Calculated properties

NbTaHf2Si2 [Immm] was studied in HISS, where its density of states within about 0.4 eV of the Fermi level equals 0.325 states/eV per atom.

Within HSEsol, Ga4AuAgCa6 [I4/mmm] is found to have a density of states within about 0.4 eV of the Fermi level of 0.414 states/eV per atom.

Within DFT (LDA), ordered MoGe0.25Si1.75 [Pmm2] is found to have a density of states within about 0.4 eV of the Fermi level of 0.128 states/eV per atom.

Within HSE12s, Sn3PtBa [I4mm] is found to have a density of states within about 0.4 eV of the Fermi level of 0.297 states/eV per atom.

Ag2Au [C2/m] was studied in DFT-HSE06, where its density of states within about 0.4 eV of the Fermi level equals 0.221 states/eV per atom.

CuPdAu7 [P312] was studied in rSCAN, where its density of states within about 0.4 eV of the Fermi level equals 0.294 states/eV per atom.

Mg6Ni3RhCo2 [Immm] was studied in DFT (LDA), where its density of states within about 0.4 eV of the Fermi level equals 0.930 states/eV per atom.

Pd10ZnIn [C2/m] was studied in r2SCAN+SOC, where its density of states within about 0.4 eV of the Fermi level equals 0.988 states/eV per atom.